DFT results

formula  symmetry  system  functional  result
hexagonal HfTaB4  #191  wavelength: 633, thickness: 10  r2SCAN meta-GGA  lowest principal plasma energy 7.09 eV; energy Epl of the lowest-lying plasmon 23.02 eV; spectral reflectance at 633 nm 61 %; −ε1/ε2 at 633 nm 0.46; color coordinate L* 80; red–green coordinate a* 0.00
tetragonal Ca3Al8B12  #123  wavelength: 555, thickness: 10  DFT (PBEsol)  lowest principal plasma energy 2.05 eV; ratio of the second-largest to the largest principal plasma energy 1; spectral reflectance at 555 nm 67 %; −ε1/ε2 at 555 nm 0.28; color coordinate L* 86; red–green coordinate a* -3
cubic MgCuAl  #216  wavelength: 250, thickness: 10  DFT (PBEsol)  lowest principal plasma energy 8.14 eV; width of the transparency window above the lowest plasmon 0.00 eV; spectral reflectance at 250 nm 72 %; −ε1/ε2 at 250 nm 2.05; color coordinate L* 78; red–green coordinate a* 40
LiHfSe2  P-3m1  -  r2SCAN+rVV10  lowest principal plasma energy 1.86 eV; integrated solar absorptance A_sol of an optically flat surface 59 %; −ε1/ε2 at 633 nm 0.00; spectral reflectance at 633 nm 12 %; VLT of a 10 nm film 73 %